MS-PBEl gives LiZnPO<sub>4</sub> (lithium zinc phosphate) in I-4 an E<sub>form</sub> of -2.1 eV per atom.

In experiments on unstrained Cu2CdSnS4 (tetragonal, I-42m), the band gap is 1.38 eV. HSE06 hybrid DFT gives stannite Cu2CdSnS4 in I-42m (-1.2% uniaxial strain along [001]) a theoretical VBM–CBM gap of 1.2 eV.